First-principles data

[ωB97X-D3(BJ)] gas-phase oxidative addition Rh(MeCp) + CH3OH → RhH(CH3O)(MeCp): Hirshfeld charge on the Rh in the first reactant = 0.23 e, O-H distance (reacting bond in the second reactant) = 0.96 Å, O-H Mayer bond order (reacting bond in the second reactant) = 0.98, Hirshfeld charge on the O in the second reactant = -0.26 e